We ran r2SCAN+SOC on the (1 0 0) surface plane of ZrCuGeAs (space group P4/nmm, tetragonal) (d_slab = 3.7 Å) (remark: doubtful) and found that its vacuum work function is 4.7 eV.

When the (1 0 0) surface plane of iron boride (Fe5B2) (space group Cmmm, orthorhombic) (d_slab = 4.3 Å) is calculated with AM05, the vacuum work function is 4.0 eV.